{"compound": "SnSi2Ge3", "space_group": "Cm", "system": "neutral Ge vacancy (site 4 of 4), 36-atom cell", "method": "PBE", "remark": "doubtful", "cell spin magnetic moment [μ_B]": 0.250, "maximum site-projected spin moment [μ_B]": 0.040}
{"compound": "Sn2Ge5Si5", "space_group": "P3m1, #156", "system": "neutral Ge-site vacancy (site 5 of 5), 36-atom supercell, referenced to the pure elements", "method": "AM05", "remark": "doubtful: it includes the strain energy of another functional's geometry", "E_form [eV]": 3.25}
{"compound": "ordered Mg0.5Zn0.5O (10-10)", "space_group": "R-3m, #166", "system": "3.5-Å-thick slab", "method": "PBE", "IP [eV]": 5.48}
{"compound": "ordered SrHf0.5Ti0.5O3 (100)", "space_group": "I4/m, #87", "system": "11.2-Å-thick slab", "method": "PBEsol", "surface energy γ [J/m2]": 1.19}
{"compound": "FeB-type TiSi", "space_group": "Pnma", "system": "(010) surface, 5.5 Å film", "method": "PET-MAD-S 1.6 (machine-learned potential)", "surface energy γ [J/m2]": 2.05}
{"compound": "baddeleyite-type HfO2 (001)", "system": "13.2-Å-thick slab", "method": "PBE", "IP [eV]": 7.04}
{"compound": "ordered W0.5Mo0.5SeTe", "space_group": "Pmn21, #31", "system": "two-dimensional (2D) nanosheet, 1 monolayer", "method": "PET-OMat-S+D3(BJ) (machine-learned potential)", "cleavage energy E_cl [J/m2]": 0.51}
{"compound": "Nb8CN5", "space_group": "C222, #21", "method": "PET-OMAD-S (machine-learned potential)", "mean atomic volume [Å^3/atom]": 11.8}
{"compound": "Nb2CSn MAX phase", "space_group": "P63/mmc, #194", "system": "Pb replacing Sn, on 1 of 8 sublattice sites", "method": "r2SCAN", "average DOS within approximately ±0.4 eV of the Fermi level [states/eV per atom]": 0.466}
{"compound": "Ba2Bi3 (010)", "space_group": "Immm, #71", "system": "11.7-Å-thick slab", "method": "revPBE+D3(BJ)", "work function Φ [eV]": 3.57}
{"compound": "ZnSiN2 (11-20)", "space_group": "P3m1, #156", "system": "4.6-Å-thick slab", "method": "HSE06@PBE", "IP [eV]": 6.56}
{"compound": "Ge2PBr", "system": "two-dimensional (2D) nanosheet", "method": "LDA", "CBM depth below vacuum [eV]": 4.66}
{"compound": "CdSb2TiS6", "space_group": "R3, #146", "system": "neutral Sb-site vacancy (site 2 of 2), 30-atom supercell, referenced to the pure elements", "method": "r2SCAN", "remark": "doubtful: it includes the strain energy of another functional's geometry", "E_form [eV]": 1.74}
{"compound": "γ-TiCu (001)", "system": "11.7-Å-thick slab", "method": "PBE", "remark": "doubtful: it includes the strain energy of another functional's geometry", "surface energy γ [J/m2]": 2.50}
{"compound": "Sn2Ge2C", "space_group": "Cm, #8", "method": "r2SCAN", "remark": "doubtful", "average DOS within approximately ±0.4 eV of the Fermi level [states/eV per atom]": 0.114}
{"compound": "MgGeN2", "space_group": "R-3m, #166", "method": "PET-OMat-S (machine-learned potential)", "mean atomic volume [Å^3/atom]": 9.7}